We ran MS0 on Cu2HgSiS3Se in Cm (remark: doubtful: it includes the strain energy of another functional's geometry) and found that its heat of formation is -0.3 eV per atom. When a (001) slab of Sb3Y2Zr in I4/mmm (9.0 Å film) is calculated with DFT (r2SCAN), the near-Fermi-level density of states (DOS, window half-width ≈ 0.2 eV) is 0.347 states/eV per atom. When Fe7Co in I4/mmm is calculated with DFT (PBEsol), the C13 is 156.5 GPa, the C33 is 303.7 GPa, the C44 is 123.5 GPa, the maximum spin magnetic moment on a single atom is 2.394 μB, the Poisson's ratio (Voigt–Reuss–Hill average) is 0.290 and the polycrystalline longitudinal sound velocity is 6.306 km s⁻¹. We ran HISS on a (11-20) slab of GaNZr2 in R3m (6.4 Å film) and found that its vacuum work function is 3.1 eV. When GeSSe in P21/c is calculated with rev-vdW-DF2, the mean atomic volume is 26 Å³ per atom. When a (100) slab of NaRbS in P4/nmm (11.6 Å film) is calculated with hybrid DFT (HSE06), the γ_surf is 0.4 J/m2. When Au2Cu16Pt3Zn3 in P1 (close pair) is calculated with r²SCAN+SOC (remark: doubtful: it includes the strain energy of another functional's geometry), the pairwise interaction energy ΔE_int (positive = repulsive) is 0.049 eV. We ran HISS on the (010) surface of Ga2AlBAs4 in Cm (7.7 Å film) and found that its calculated band gap Eg is 1.7 eV. When Au2BaSe4Sn in I222 is calculated with DFT (r2SCAN), the hole effective mass mh* harmonically averaged over directions is 0.560 m_e. We ran r²SCAN+D3(BJ) on P substituting for Se (site 2 of 4) in TaMo4S6Se4 in Cm (1 in 8) and found that its near-Fermi-level density of states (DOS, window half-width ≈ 0.4 eV) is 0.290 states/eV per atom. We ran hybrid DFT (HSE06) on the Cd_Zn defect (site 2 of 2) in BeO4Zn3 in Pmn21 (1 in 12) and found that its calculated largest Eg near the Fermi energy is 3.253 eV and its calculated energy gap between occupied and unoccupied states is 3.253 eV. We ran hybrid DFT (HSE06) on a (100) slab of CdPSb in C2 (6.6 Å film) and found that its calculated band gap Eg is 0.4 eV.